First-principles data

InGaS<sub>3</sub> (P6<sub>1</sub>), Ge incorporated on the Ga sublattice, 1/6 substitution by r²SCAN → lattice constant a 6.795 Å, lattice constant c 18.02 Å, mean distance from the doped site to its 4 nearest neighbours 2.379 Å, change in volume per atom 0.654 %